crystal, space group, case, functional, remark, result
tetragonal TaWRu₃Co₃, P4mm, "under biaxial strain of +1.5% in the (001) plane, other dimensions fixed", DFT (r2SCAN), -, "density of states within about 0.2 eV of the Fermi level 0.824 states/eV per atom; energy relative to the unstrained cell 11.23 meV/atom; mean in-plane stress, positive in tension 9.077 GPa"
CuPt-ordered InGaSb2, R3m, -2.25% biaxial strain in the (0001) plane, DFT (PBE), without LO-TO splitting, top optical phonon 201 cm⁻¹